PBEsol run on Mg3CdZn3O7 (space group R3m), +2.4% (0001) biaxial strain, out-of-plane dimension fixed finished: hole mass (harmonic mean over directions) = 0.588 m_e, energy relative to the unstrained cell = 11.76 meV/atom, mean in-plane stress, positive in tension = 6.260 GPa
AM05 run on Au6NiBi (space group P4/mmm) (remark: doubtful: it includes the strain energy of another functional's geometry) finished: energy of formation = 0.08 eV/atom